{"formula": "MoSSe", "sg": "#8", "case": "+1.5% equibiaxial strain in (100)", "xc": "GFN1-xTB (tight binding)", "remark": "doubtful: it relaxed to a cell whose proportions differ from the given one's by over 8%", "lowest optical phonon frequency at Γ (imaginary shown as negative) [1/cm]": 91.61}
{"formula": "BeZn4Se2Te3", "sg": "#8", "xc": "r2SCAN", "lowest optical phonon frequency at Γ (imaginary shown as negative) [1/cm]": 49.24, "relative permittivity ε_r (electronic contribution, averaged over directions)": 7.174, "polarization-averaged long-wavelength refractive index": 2.678}